| Crystal | Symmetry | Functional | Remark | Energy of mixing from RuGe and RuZr in the Pm-3m structure [meV/atom] |
|---|---|---|---|---|
| Ru2ZrGe | No. 123 | PBEsol | doubtful: the cell and its end members may not have kept one structure | -99.18 |